DFT results

## OH-terminated amorphous InGaZnO$_4$ (6.9 OH nm⁻²), reaction O-ZnMe* + H2O → O-Zn(OH)* + CH4 (co-reactant's ligand exchange; following O-H* + ZnMe2 → O-ZnMe* + CH4; the grafted Zn is bonded to two O of the surface), 1.16 nm² supercell
r2SCAN+rVV10 results
remark: one patch of a glass that a learned potential made
product bond length r(Zn–O) for the newly formed bond: 1.88 Å